| crystal | symmetry | method | result |
|---|---|---|---|
| nickel gold zirconium oxide NiAu2ZrO4 | C2/c | r2SCAN+U | V/N 13.4 Å3/atom |
| titanium iron arsenide TiFeAs2 | P-3m1 | DFT-r2SCAN | density ρ 6.35 g/cm³; energy relative to competing phases 13 meV per atom; cohesive energy Ec 4.34 eV atom⁻¹; DOS at the Fermi level 0.48 per eV per atom |
| nickel gold boride NiAuB | Cmcm | DFT-r2SCAN | density ρ 13.13 g/cm³; energy relative to competing phases 84 meV per atom; cohesive energy Ec 4.84 eV atom⁻¹; DOS at the Fermi level 0.32 per eV per atom |
| BCN | P2/m | DFT-r2SCAN | V/N 5.8 Å3/atom |